Simulation summary

stannous oxide (SnO) in Pmn2<sub>1</sub>, under uniaxial strain of +0.5% in the [001] direction by PBE+D3(BJ) (remark: doubtful) → unit-cell parameter b 5.715 angstrom, unit-cell parameter c 3.887 angstrom, longest center-to-vertex distance in the O coordination polyhedron 2.168 angstrom